## Cu2In (space group P4/nmm, #129)
r²SCAN results
formation energy from the elements: 0.04 eV/atom
experimental value: Cu2In (η, P63/mmc): formation enthalpy -24 kJ/mol

## Nb2Mo2CN3 (space group P3m1)
r²SCAN results
formation energy from the elements: -0.73 eV/atom

## ZrWTi2Si4 (space group Pm)
r²SCAN results
formation energy from the elements: -0.61 eV/atom

## TiO2(B) (space group C2/m)
AM05 results
formation energy from the elements: -3.15 eV/atom
experimental value: TiO2 (rutile, P42/mnm): formation enthalpy -945 kJ/mol (298.15 K)

## Mg2Ni3As (space group R-3m, #166)
MS-PBEl results
formation energy from the elements: -0.40 eV/atom

## MgAuAs (space group P63mc, #186)
MS-B86bl results
formation energy from the elements: -0.40 eV/atom

## InBiS3 (space group Cmc21, #36)
r2SCAN+rVV10 results
remark: doubtful: it includes the strain energy of another functional's geometry
formation energy from the elements: -0.60 eV/atom

## Zr2VAl3 (space group R-3m)
HSE results
formation energy from the elements: -0.53 eV/atom